Computed values

triclinic Ti$_{5}$SiO$_{12}$ [P1] | HSE06 (remark: doubtful: it includes the strain energy of another functional's geometry) | mixing energy relative to SiO$_{2}$ and TiO$_{2}$ in the C2/c structure 3.489 meV atom⁻¹
TiSi2O6 [Cc] | PBEsol | mixing energy relative to SiO$_{2}$ and TiO$_{2}$ in the C2/c structure 11.36 meV atom⁻¹
monoclinic Ti$_{2}$SiO$_{6}$ [Cc] | PBEsol | mixing energy relative to SiO$_{2}$ and TiO$_{2}$ in the C2/c structure 6.246 meV atom⁻¹